Relaxed structures from a DFT study of these cases:
- rock-salt BaO with 4 Ca for Ba in 16 formula units; one quasi-random cell, stress-free
- rock-salt CaO; stress-free

They can include metastable forms, forms that only their symmetry keeps from distorting, and reference structures, such as a clean host or a free molecule. Many lattices were held, and may come from another functional. Learned potentials proposed many of the starting structures, and made any amorphous part.

A crystal, started in the rock salt structure (12 Ba, 4 Ca and 16 O atoms), relaxed in PBEsol with the lattice free:
32
Lattice="5.2466 5.442 5.3117 5.2519 5.436 -5.311 -5.2814 5.472 -5.3056" pbc="T T T"
Ba -0.019 8.261 -7.981
O 2.57 13.4 -7.977
Ba 0.023 5.487 -5.291
Ba 5.231 5.477 -5.291
O -0.008 8.115 -5.288
Ba 2.654 8.161 -5.274
O 2.824 10.858 -5.33
O 5.371 10.937 -2.863
Ba -0.006 2.814 -2.626
Ba -2.537 5.443 -2.648
O 4.868 5.449 -2.637
Ba -0.019 8.275 -2.581
Ba 5.237 8.27 -2.634
Ba 2.665 10.909 -2.634
O 2.567 13.454 -2.625
O 0.18 5.498 -2.497
O 2.59 7.96 -2.506
Ca 2.554 5.716 -2.349
O 7.826 10.89 -0.377
O 0.038 2.637 0.022
Ba 2.609 2.976 0.033
O 2.497 5.609 -0.015
Ba 5.235 5.568 0.011
O 0.098 7.976 0.024
Ca 2.58 8.147 0.049
O 5.144 8.143 0.019
Ba 7.918 8.267 0
O 2.591 10.491 -0.016
Ca 0.062 5.676 0.055
O 2.596 7.999 2.5
O 4.995 5.468 2.599
Ca 2.582 5.712 2.597

A crystal, started in the rock salt structure (12 Ba, 4 Ca and 16 O atoms), relaxed in r2SCAN+rVV10 with the lattice free:
32
Lattice="5.3076 5.3549 5.3786 5.3148 5.3516 -5.3825 -5.3409 5.385 -5.3753" pbc="T T T"
Ba 0.002 8.081 -8.086
O 2.604 13.27 -8.079
Ba 0.039 5.37 -5.36
Ba 5.289 5.368 -5.366
O 0.013 8.078 -5.356
O 5.321 8.243 -5.357
O 2.829 10.74 -5.405
Ba 2.689 7.999 -5.32
O 5.429 10.753 -2.9
Ba -0.014 2.728 -2.661
Ba -2.567 5.318 -2.668
O 4.948 5.373 -2.713
Ba 5.303 8.089 -2.651
Ba 2.698 10.706 -2.682
O 2.598 13.378 -2.671
O 0.191 5.399 -2.555
Ba -0.011 8.087 -2.602
O 2.623 7.832 -2.522
Ca 2.589 5.518 -2.367
O 7.935 10.73 -0.425
Ba 2.643 2.807 0.038
Ba 5.278 5.437 0.013
O 2.531 5.497 -0.014
O 0.12 7.914 0.028
Ca 2.603 7.993 0.042
O 5.12 8.073 0.023
Ba 8.033 8.098 0.01
O 2.602 10.484 -0.026
Ca 0.078 5.442 0.063
O 2.627 7.877 2.495
O 5.094 5.378 2.647
Ca 2.614 5.539 2.612

A crystal, started in the rock salt structure (12 Ba, 4 Ca and 16 O atoms), relaxed in LDA with the lattice free:
32
Lattice="5.1843 5.3849 5.2472 5.1911 5.3821 -5.2512 -5.2254 5.4241 -5.2444" pbc="T T T"
Ba -0.019 8.191 -7.891
O 2.53 13.267 -7.884
O 2.805 10.749 -5.273
Ba 0.015 5.435 -5.227
Ba 5.176 5.421 -5.232
O -0.01 8.027 -5.225
Ba 2.624 8.074 -5.21
O 5.307 10.841 -2.838
Ba -0.015 2.798 -2.594
Ba -2.516 5.386 -2.624
O 4.797 5.405 -2.611
Ba 5.171 8.202 -2.603
Ba 2.627 10.799 -2.607
O 2.528 13.323 -2.597
O 0.176 5.456 -2.457
O 2.554 7.875 -2.467
Ba -0.025 8.209 -2.548
Ca 2.518 5.658 -2.32
O 7.733 10.78 -0.387
O 0.044 2.606 0.023
Ba 2.585 2.964 0.032
Ba 5.191 5.512 0.003
Ca 0.055 5.621 0.046
O 2.466 5.564 -0.011
O 0.099 7.888 0.023
Ca 2.549 8.048 0.041
O 5.071 8.052 0.019
Ba 7.83 8.192 -0.001
O 2.558 10.365 -0.024
O 2.559 7.913 2.465
O 4.921 5.425 2.563
Ca 2.546 5.656 2.551
